DFT (r2SCAN) predicts that GaZrHf [Fmmm, orthorhombic] has a C_abs/V of a small sphere in water (400–700 nm) of 17 μm²/μm³ and a C_abs/V of a small sphere in water (700–1350 nm) of 7.0 μm²/μm³. DFT (r2SCAN) gives LaAg2Zn [Cmcm] a C_abs/V of a small sphere in water (400–700 nm) of 33 μm²/μm³ and a C_abs/V of a small sphere in water (700–1350 nm) of 4.2 μm²/μm³. DFT (r2SCAN) gives CaPd2Al9 [I41/amd] a C_abs/V of a small sphere in water (400–700 nm) of 11 μm²/μm³ and a C_abs/V of a small sphere in water (700–1350 nm) of 2.7 μm²/μm³. DFT (r2SCAN) predicts that TbHg3 [P63/mmc] has a C_abs/V of a small sphere in water (400–700 nm) of 20 μm²/μm³ and a C_abs/V of a small sphere in water (700–1350 nm) of 3.3 μm²/μm³. r2SCAN+rVV10 gives AgMgSn2Te4 [P2/m] a C_abs/V of a small sphere in water (400–700 nm) of 7.4 μm²/μm³ and a C_abs/V of a small sphere in water (700–1350 nm) of 3.9 μm²/μm³. DFT (r2SCAN) gives Pt₃PdNi₄ [P4/mmm, tetragonal] a C_abs/V of a small sphere in water (400–700 nm) of 17 μm²/μm³ and a C_abs/V of a small sphere in water (700–1350 nm) of 3.1 μm²/μm³. DFT (r2SCAN) gives Y2Cu4ZnSi3 [P-4m2] a C_abs/V of a small sphere in water (400–700 nm) of 19 μm²/μm³ and a C_abs/V of a small sphere in water (700–1350 nm) of 7.2 μm²/μm³. DFT (r2SCAN) predicts that ScCu5Zn7 [Imm2] has a C_abs/V of a small sphere in water (400–700 nm) of 21 μm²/μm³ and a C_abs/V of a small sphere in water (700–1350 nm) of 2.7 μm²/μm³. DFT (r2SCAN) gives In₁₂RhSc₄ [Im-3m, cubic] a C_abs/V of a small sphere in water (400–700 nm) of 13 μm²/μm³ and a C_abs/V of a small sphere in water (700–1350 nm) of 4.6 μm²/μm³. DFT (r2SCAN) gives Au₂MgGe [P2₁/m, monoclinic] a C_abs/V of a small sphere in water (400–700 nm) of 12 μm²/μm³ and a C_abs/V of a small sphere in water (700–1350 nm) of 4.0 μm²/μm³. DFT (r2SCAN) gives Sc2NiPt2 [Immm] a C_abs/V of a small sphere in water (400–700 nm) of 16 μm²/μm³ and a C_abs/V of a small sphere in water (700–1350 nm) of 4.6 μm²/μm³. DFT (r2SCAN) predicts that Al₄ZnRu₃ [P4/mmm, tetragonal] has a C_abs/V of a small sphere in water (400–700 nm) of 20 μm²/μm³ and a C_abs/V of a small sphere in water (700–1350 nm) of 7.1 μm²/μm³. DFT (r2SCAN) gives NiScSi₂ [Cmcm, orthorhombic] a C_abs/V of a small sphere in water (400–700 nm) of 14 μm²/μm³ and a C_abs/V of a small sphere in water (700–1350 nm) of 7.0 μm²/μm³. r2SCAN+rVV10 predicts that PdTeSe [P3m1, trigonal] has a C_abs/V of a small sphere in water (400–700 nm) of 13 μm²/μm³ and a C_abs/V of a small sphere in water (700–1350 nm) of 3.1 μm²/μm³. DFT (r2SCAN) predicts that CaLaPdGa [F-43m] has a C_abs/V of a small sphere in water (400–700 nm) of 23 μm²/μm³ and a C_abs/V of a small sphere in water (700–1350 nm) of 10 μm²/μm³. DFT (r2SCAN) predicts that Zn₂Pd₃Mg₃ [Immm, orthorhombic] has a C_abs/V of a small sphere in water (400–700 nm) of 25 μm²/μm³ and a C_abs/V of a small sphere in water (700–1350 nm) of 2.7 μm²/μm³. DFT (r2SCAN) predicts that Al₈LaSr₃ [P3m1, trigonal] has a C_abs/V of a small sphere in water (400–700 nm) of 16 μm²/μm³ and a C_abs/V of a small sphere in water (700–1350 nm) of 5.2 μm²/μm³. r2SCAN+U gives Mn₄La₃SrO₁₂ [Im-3m, cubic] a C_abs/V of a small sphere in water (400–700 nm) of 16 μm²/μm³ and a C_abs/V of a small sphere in water (700–1350 nm) of 23 μm²/μm³. DFT (r2SCAN) predicts that SnPd₈Ge₂ [C2/m, monoclinic] has a C_abs/V of a small sphere in water (400–700 nm) of 21 μm²/μm³ and a C_abs/V of a small sphere in water (700–1350 nm) of 5.7 μm²/μm³. r2SCAN+rVV10 predicts that Y₆AsTe₂Se₃ [C2/m, monoclinic] has a C_abs/V of a small sphere in water (400–700 nm) of 26 μm²/μm³ and a C_abs/V of a small sphere in water (700–1350 nm) of 13 μm²/μm³. DFT (r2SCAN) predicts that ordered Ga₀.₆Al₀.₄ [Fdd2, orthorhombic] has a C_abs/V of a small sphere in water (400–700 nm) of 2.9 μm²/μm³ and a C_abs/V of a small sphere in water (700–1350 nm) of 0.81 μm²/μm³. DFT (r2SCAN) gives PdRhNb₆ [Pm-3, cubic] a C_abs/V of a small sphere in water (400–700 nm) of 9.6 μm²/μm³ and a C_abs/V of a small sphere in water (700–1350 nm) of 2.7 μm²/μm³. r2SCAN+U gives BaW₁₆O₅₆P₄ [C2/m, monoclinic] a C_abs/V of a small sphere in water (400–700 nm) of 2.6 μm²/μm³ and a C_abs/V of a small sphere in water (700–1350 nm) of 31 μm²/μm³. r2SCAN+rVV10 predicts that mitrofanovite Pt₃Te₄ has a C_abs/V of a small sphere in water (400–700 nm) of 17 μm²/μm³ and a C_abs/V of a small sphere in water (700–1350 nm) of 3.7 μm²/μm³.